DFT results

Within HSE06 hybrid DFT, monoclinic Ba2LaPN4 in P21/m is found to have a calculated Eg of 2.02 eV.
Within HSE06 hybrid DFT, monoclinic HgZn2Se3 in Cc is found to have a calculated Eg of 1.39 eV.
Within HSE06 hybrid DFT, rhombohedral Na3Ni2Al3Si14 in R-3m is found to have a calculated Eg of 0.00 eV.
Within HSE06 hybrid DFT, monoclinic Hg2GaCl5 in P2/c is found to have a calculated Eg of 3.78 eV.
WSi2N4 in P63/mmc was studied in r2SCAN meta-GGA, where its calculated Eg equals 2.12 eV.
tetragonal ClF (chlorine monofluoride) in I4mm was studied in r²SCAN+rVV10, where its calculated Eg equals 2.46 eV.
Within HSE06 with spin-orbit coupling, monoclinic BeCdZn2P4 in P21 is found to have a calculated Eg of 1.13 eV.
Within G0W0 with spin-orbit coupling, clinopyroxene zinc metasilicate is found to have a calculated Eg of 6.63 eV.
Within HSE06 hybrid DFT, hexagonal LiGaGe6 in P61 is found to have a calculated Eg of 1.18 eV.
monoclinic Na2LiAgAu2Se3 in C2/m was studied in r²SCANh, where its calculated Eg equals 2.74 eV.
rhombohedral CsTa3O8 in R-3c was studied in HSE06 hybrid DFT, where its calculated Eg equals 4.95 eV.
Within r2SCAN meta-GGA, rhombohedral WFe7Al12Si10 in R3 is found to have a calculated Eg of 0.00 eV.
Within HSE06 hybrid DFT, hexagonal perovskite Ba5Nb4O15 is found to have a calculated Eg of 4.14 eV. Measurements on it find a band gap of 3.85 eV (layered perovskite).
tetragonal TlBiSe4 in P4/nbm was studied in HSE06 hybrid DFT (remark: without spin-orbit coupling), where its calculated Eg equals 0.27 eV.
Within HSE06+D3, emplectite (BiCuS2) is found to have a calculated Eg of 1.46 eV. Experiment gives BiCuS2 (Pnma) a band gap of 1.65 eV (approximate value).
IrSiTe3 in R-3 was studied in HSE06+D3, where its calculated Eg equals 0.50 eV.